Computed values

With r2SCAN+D3(BJ), we obtain for Hf5S6Te4 (No. 156) (under biaxial strain of +0.75% in the (0001) plane) (remark: doubtful: the gap is so narrow that the bands may be crossed or inverted) a calculated energy gap of 0.02 eV.

With WC, we obtain for Sn3GeSe4 (R3m) (+1% uniaxial strain along [0001], other dimensions held) (remark: doubtful: the gap is so narrow that the bands may be crossed or inverted) a calculated energy gap of 0.12 eV.

With hybrid DFT (HSE06), we obtain for the Y-Ni-Sn compound Y3Ni4Sn4 (No. 71) a calculated energy gap of 0.00 eV.

Calculations on the Sr-Ca-Au-Ga compound SrCaAu2Ga2 (No. 164) with hybrid DFT (HSE06) yield a calculated energy gap of 0.00 eV.